Computed values

DD-PBE0 on HSE06 geometries gives a Fe dopant on a Hf site (Fe_Hf) in monoclinic hafnium oxide (charge 0, spin 2, about C1 symmetry, nucleus: O with 1 Fe at 2.03 Å and 3 Hf at 2.18 to 2.30 Å, 2.03 Å from the atom with the most spin) (remark: the ground state is unsure) a ¹⁷O hyperfine coupling (A_xx + A_yy + A_zz)/3 of -3.50 MHz, an anisotropic part b of the ¹⁷O hyperfine interaction (A∥ = a_iso + 2b) of 1.79 MHz, a nuclear quadrupole coupling constant of ¹⁷O of -4.13 MHz and a Voronoi spin population of the atom of -0.023 electrons. r²SCAN on HSE06 geometries gives Ga on Si's site next to N on O's site in α-quartz SiO2 (space group P3221) (charge 0, spin 1, about C1 symmetry, nucleus: O with 1 Si at 1.59 Å and 1 Ga at 1.77 Å, 2.86 Å from the atom with the most spin) (remark: in a test radical the isotropic part was over 25% off the all-electron value) a ¹⁷O hyperfine coupling (A_xx + A_yy + A_zz)/3 of -3.01 MHz and an anisotropic part b of the ¹⁷O hyperfine interaction (A∥ = a_iso + 2b) of -1.89 MHz.